Computed values

PBEsol on HSE06 geometries run on Si3N4 on the polar faces of Al0.25Ga0.75N, model's 48 N atoms bonded to three Si in the amorphous Si3N4 in a stack (remark: atoms' shifts narrowly missed their lab check; one small model of the interface; includes this model's interface dipole) finished: mean initial-state N 1s binding energy shift relative to the average in the Al0.25Ga0.75N interior = -0.46 eV, lowest initial-state contribution to the nitrogen 1s chemical shift from the mean peak position inside the Al0.25Ga0.75N = -1.29 eV, highest initial-state N 1s core-level shift with respect to the mean in the Al0.25Ga0.75N interior = 0.18 eV
PBEsol on HSE06 geometries run on fully strained Al0.5Ga0.5N on (0001) GaN, model's 72 N atoms bonded to four Ga in the GaN in a stack (remark: atoms' shifts narrowly missed their lab check; one small model of the interface; the alloy is an ordered stand-in) finished: mean initial-state N 1s binding energy shift relative to the average in the GaN interior = 0.01 eV, lowest initial-state contribution to the nitrogen 1s chemical shift from the mean peak position inside the GaN = -0.11 eV, highest initial-state N 1s core-level shift with respect to the mean in the GaN interior = 0.10 eV
PBEsol on r2SCAN geometries run on m-HfO2(010) with TiN(001) top and bottom electrodes, model's 36 N atoms bonded to six Ti in the electrode in a stack (remark: atoms' shifts narrowly missed their lab check; one small model of the interface; the stack has a lower, rebuilt form) finished: mean N 1s XPS binding-energy shift (initial-state approximation, referenced to the mean line position inside the electrode) = 0.07 eV, minimum initial-state ΔEB(N 1s) relative to the mean EB inside the electrode = -0.05 eV, maximum initial-state N 1s core-level shift relative to the mean line inside the electrode = 0.20 eV
PBEsol on HSE06 geometries run on Al2SiO5 on GaN(0001), model's 60 N atoms bonded to four Ga in the GaN in a stack (remark: atoms' shifts narrowly missed their lab check; one small model of the interface) finished: mean initial-state N 1s binding energy shift relative to the average in the GaN interior = -0.01 eV, lowest initial-state contribution to the nitrogen 1s chemical shift from the mean peak position inside the GaN = -0.22 eV, highest initial-state N 1s core-level shift with respect to the mean in the GaN interior = 0.29 eV